Simulation summary

HSE06 run on C on O's site with added H near the interface of amorphous HfO2 on amorphous In3GaZn2O8, 0.5 Å into the amorphous In3GaZn2O8 from interface 1 (remark: one site in one model; this method missed its lab check) finished: isotropic part of the C-13 hyperfine tensor on the atom with the most spin, charge state +2 = 53.3 MHz
HSE06 run on C on Si's site with added H near the interface of nitrided SiO2 on the polar faces of 4H-SiC, 0.7 Å into the 4H-SiC from interface 1, the Si face, (0001), of 4H-SiC against nitrided SiO2 (remark: one site in one model; the passivant doesn't stay bonded at the defect; this method missed its lab check) finished: isotropic part of the C-13 hyperfine tensor on the atom with the most spin, charge state 0 = 120.9 MHz